Compound & Symmetry & Functional & Remark & Energy of mixing from Hf8C5 and Ti8C5 in the R-3m structure [meV/atom] \\
\hline
hafnium titanium carbide Hf$_{4}$Ti$_{4}$C$_{5}$ & C2/m & revTPSS & doubtful: it includes the strain energy of another functional's geometry & 30.26 \\